## O vacancy near the interface of SiO2 on relaxed Si0.25Ge0.75(001), 1.4 Å into the amorphous SiO2 from interface 1, total charge 0, reaction: Si-Si + H2 → Si-H + H-Si
HISS results
remark: one path at one site in one model; the reactants have a lower arrangement; not checked against measurements
forward barrier height: 2.80 eV